First-principles data

- N(CH3)2* on Mo(321): rev-vdW-DF2 shortest N–Mo bond length between adsorbate and surface 2.16 Å, longest C-H bond length in the adsorbate 1.11 Å, C–N bond length in the adsorbate 1.48 Å
- tetragonal LuAu4 (I4/m), r2SCAN structure: r2SCAN (ρ₀λ)_a, constant mean free path 16.5 ×10⁻¹⁶ Ω m², c-axis ρ₀λ figure of merit in the constant-mean-free-path approximation 15.6 ×10⁻¹⁶ Ω m², ρ×λ figure of merit (constant mean free path, from the isotropic average of the conductivity tensor) 16.2 ×10⁻¹⁶ Ω m²
- bare tungsten(110), reaction Ru(tmm)(CO)3 → Ru(tmm)(CO)2* + CO* (Ru(tmm)(CO)3 = tricarbonyl(trimethylenemethane)ruthenium) at a full inhibitor layer of butanethiol (bound by BuSH → C4H9* + S* + ½ H2; 2.7 per nm²), 1.48 nm² cell, gas at 10 Pa: transition-state theory on optB88-vdW//r2SCAN+rVV10 (remark: not checked against measurements; the inhibitors move aside, over an unknown barrier; the product can fall back, so it assumes a further step that takes 1 s; with estimated vibrations) log₁₀ of the net reaction rate per surface site (s⁻¹) at 150 °C, side reactions ignored -2.6, log₁₀ of the net reaction rate per surface site (s⁻¹) at 250 °C, side reactions ignored -5.2, log₁₀ of the net reaction rate per surface site (s⁻¹) at 350 °C, side reactions ignored -7.1
- gaseous Si(O)MeF⁺, doublet, cation of: fluoro(methyl)oxosilicon: ωB97X-D3(BJ) Hirshfeld charge on Si 0.90 e, Hirshfeld charge on O -0.04 e, methyl ligand charge (Hirshfeld) 0.22 e, Hirshfeld charge on F -0.09 e, Hirshfeld Nα − Nβ for the Si atom 0.06, Hirshfeld Nα − Nβ for the O atom 0.91
- fifth intermediate in the aqueous cleavage of the Si-N bond of Si(NH2)3-NHSiH3 (a cluster model of silicon nitride) by two HF, 3 further explicit waters, etchant at 1 mol/L, its parts already together, associative path; at this point: adduct: B3LYP-D4/C-PCM Si–N distance to the leaving group 1.978 Å
- oxygen-deficient brookite TiO2 with 1 O vacancy and 2 Ti-site Gd per 8 f.u., lowest arrangement found, stress-free, space group P-1: HSE06 on r2SCAN+rVV10 geometries (remark: not checked against measurements; the brookite cell is partly reconstructed; the brookite cell's phonons weren't tested; 4f levels left out) computed bandgap energy 4.27 eV
- amorphous gallium-zinc oxide (5:1 Ga:Zn), Ga atom (neighbours O at 1.81, 1.84 and 1.86 Å; nearest metal Ga at 2.73 Å; 1.86 Å from the defect) with the most spin in its sphere at an O vacancy holding one H (charge 0; as H on metal; the missing O was bonded to 2 Ga and 1 Zn; nearest metals Ga at 1.8 Å, Ga at 2.0 Å, Zn at 2.4 Å, Ga at 3.1 Å and Ga at 3.1 Å): LAK on r2SCAN geometries (remark: a learned potential made the glass; this form is never the stable one in HSE06) s contribution to the local spin moment in the PAW sphere 0.052 electrons, p-electron spin moment of the atom within its PAW sphere 0.090 electrons, d spin density integrated over the atom's PAW sphere 0.017 electrons
- Ga3≡N• dangling bond near the SiO2/polar GaN interfaces, 1.0 Å into the GaN from interface 2, the N face, (000-1), of GaN against SiO2, total charge 0, reaction: among the atoms of N-H + H′2, a step that breaks H-H and forms N-H and Si-H: r2SCAN+rVV10 + transition-state theory with a kT/h prefactor (remark: one path at one site in one model; a more direct path may be much lower; not checked against measurements) common logarithm of the forward rate coefficient in s⁻¹, with zero-point correction, at 125 °C 1.9, common logarithm of the forward rate coefficient in s⁻¹, with zero-point correction, at 400 °C 6.6, base-10 logarithm of the reverse rate constant (s⁻¹) including zero-point energy at 125 °C 5.6, base-10 logarithm of the reverse rate constant (s⁻¹) including zero-point energy at 400 °C 8.8
- C2H2* → 2 CH* on Ir(111): optB88-vdW//rev-vdW-DF2 (remark: the same calculation in rev-vdW-DF2 missed its lab check) intrinsic activation energy of the surface step, from the adsorbed reactant 0.67 eV, ETS − E(gas-phase reactant) -2.22 eV
- gaseous HCOOMe, name: methyl formate: ωB97M-V without VV10//ωB97X-D3(BJ) electric dipole moment 1.90 D, electronic contribution to the mean static polarizability 5.06 Å3
- free-standing (-111) slab of monoclinic (P21/c) HfO2 with 6 cation layers, bare, doped with 1 Ce for Hf per 44 Å² cell, dopants in the second cation layer: PBEsol on r2SCAN+rVV10 geometries (remark: the same calculation in r2SCAN+rVV10 missed its lab check) segregation energy from the film's middle (negative if favorable) -0.027 eV per Ce
- HCl adsorbed at the fluorinated (10-10) face of wurtzite ZnO, 11.9 F per square nanometre, coverage 0.75 per nm², intact: r2SCAN+rVV10 (remark: the surface is metastable, as it has a lower form; at best metastable, as a reacted form is lower in r2SCAN+rVV10) shortest donor-H-to-acceptor distance in Cl-H···F hydrogen bonds from the adsorbate 1.65 Å, largest Cl-H bond length change upon adsorption 0.040 Å
- MgO (Fm-3m), P on O's site, charge -1, no free-carrier scattering, 1e20 defects/cm³: PBEsol (partly with r2SCAN force constants) + T-matrix and Boltzmann transport (remark: the same calculation in r2SCAN missed its lab check on dopants that give free carriers; the defect's scattering is probably a little low) average rate of phonon scattering by defects at 2 THz from bond-stiffness changes alone 0.32 ns⁻¹, average rate of phonon scattering by defects at 3 THz from bond-stiffness changes alone 2.3 ns⁻¹, average rate of phonon scattering by defects at 4 THz from bond-stiffness changes alone 13 ns⁻¹, average rate of phonon scattering by defects at 6 THz from bond-stiffness changes alone 340 ns⁻¹, average rate of phonon scattering by defects at 8 THz from bond-stiffness changes alone 170 ns⁻¹, average rate of phonon scattering by defects at 12 THz from bond-stiffness changes alone 260 ns⁻¹
- dipolar dissociation (DD) channel e⁻ + SiHFCl2 → Cl⁻ + [SiHFCl]⁺ + e⁻ (gas phase): CCSD(T)//ωB97X-D3(BJ) (remark: not checked against measurements) thermodynamic energy threshold E_thr at 0 K 9.36 eV
- wurtzite Al0.67Sc0.33N containing 8.33 at.% lanthanum relative to total cations, (0001) film at +1% biaxial strain, one quasi-random Al28Sc16La4N48 cell, lowest unconstrained path found for polarization reversal in 48 formula units: r2SCAN+rVV10 V‡ per cation site 25.12 Å3, axial ratio c/a of the saddle-point configuration 1.526, computed bandgap energy (at the transition state) 2.68 eV
- gas-phase reaction SiH2Cl2 → SiH2Cl + Cl: ωB97M(2)//PBE0-D3(BJ) (remark: not checked against measurements) 298 K enthalpy of reaction 463.3 kJ mol⁻¹
- TiN (100), bare, trimethylindium adsorbed, 1.16 nm² cell: RPBE//r2SCAN+rVV10 (remark: not checked against measurements) adsorption energy for molecular (undissociated) adsorption, negative if favorable 0.17 eV
- HfO2 in the monoclinic P21/c phase with cation-site fractions of 12.5% La and 6.25% Ce and a compensating O-site vacancy fraction of 3.12%, stress-free, one quasi-random Hf26La4Ce2O62 cell: r2SCAN+rVV10 unit-cell angle β 97.7 degrees, volume/cation 36.03 Å3
- an isolated pair of neutral Sc and Ag atoms, lowest electronic state found, spin-unrestricted: scalar-relativistic r2SCAN (remark: spin-contaminated, so the true ground state's may differ) number of spin-up minus spin-down electrons with the atoms 0.6 Å apart 2
- amorphous indium-gallium oxide (3:1 In:Ga), H atom (of a hydroxyl; nearest O at 0.978 and 1.88 Å; its O has Ga at 1.91 Å (which has 5 O), Ga at 1.95 Å (5 O)) at interstitial H (charge +1; as a hydroxyl; nearest metals Ga at 2.4 Å, In at 2.5 Å, Ga at 2.5 Å, In at 2.6 Å and In at 3.3 Å): r2SCAN (remark: such values missed their lab check, which had only other elements; a learned potential made the glass) quadrupolar coupling C_Q(²H) 0.244 MHz, EFG asymmetry parameter η 0.10
- cubic Pt (Fm-3m), freestanding [110]-oriented nanowire, 0.46 nm in diameter,, 3 atoms per repeat: PBEsol (remark: this method missed its lab check on elements' work functions) workfunction ϕ 5.36 eV
- aqueous reaction H2O2 + H8OSi4 (SMILES O[SiH]1[SiH2][SiH2][SiH2]1) → H2O + H8O2Si4 (SMILES O[SiH]1O[SiH2][SiH2][SiH2]1), undissociated molecules at 1 mol/L in pure water, no explicit solvent: r2SCAN-D4/SMD//B3LYP-D4 (remark: checked against only a few measurements) change in Gibbs energy on reaction at 25 °C -537.2 kJ mol⁻¹
- dissociation of adsorbed N(CH3)3 into CH3N(CH2)CH3* and H* on Al-terminated θ-CuAl2(001): r2SCAN+rVV10//rev-vdW-DF2 (remark: the same calculation in rev-vdW-DF2 missed its lab check) intrinsic activation energy of the surface step, from the adsorbed reactant 1.49 eV, ETS − E(gas-phase reactant) 0.42 eV
- amorphous gallium-zinc oxide (1:2 Ga:Zn), Zn atom (bonded to 4 O; to 5 O without the defect; 3.85 Å from the defect) at an O vacancy holding one H (charge +1; as H on metal; the missing O was bonded to 2 Ga and 1 Zn; nearest metals Ga at 1.7 Å, Zn at 2.9 Å, Ga at 3.0 Å, Zn at 3.4 Å and Zn at 3.4 Å): r2SCAN (remark: not checked against measurements; a learned potential made the glass; without the cell's charged background, about 0.2 eV higher per unit of positive charge; with the core hole its sign may differ) Zn 1s BE shift (initial state only) vs. mean Zn BE of the defect-free film 0.37 eV, Zn 1s binding energy shift without final-state effects, relative to the same atom in the absence of the defect 0.05 eV